First-principles data

Q: What does LDA give for Co2 Fe1 Ni1 (space group Cmmm, No. 65) (-1% (001) biaxial strain)?
A: The magnetic moment is 1.66 Bohr magnetons per atom.

Task: estimate the MACE-MPA-0 (machine-learned potential) result for Al1 Fe1 La2 O6 (space group C2/m, No. 12).
Answer: mean atomic volume 11.9 Å³ per atom